Task: estimate the HSE06 hybrid DFT result for Zn2BeO3 (Cmc21, orthorhombic).
Answer: heavier-carrier mean m* from HSE06 1.904 m_e

Q: What does PBEsol, Reuss's bound at 300 K give for Mn2Fe3Al4 (P-3m1, trigonal)?
A: The bulk modulus in the Reuss approximation at 300 K calculated with the PBEsol functional is 123.7 GPa.

Task: estimate the r2SCAN meta-GGA result for spinel CdCo2O4.
Answer: net magnetization 0.00 μB/atom

Q: What does r2SCAN meta-GGA give for YAsTe (Pnma)?
A: The density ρ is 6.33 g cm⁻³, the energy above the lowest-energy combination of other phases is -13 meV/atom and the cohesive energy per atom is 4.45 eV atom⁻¹.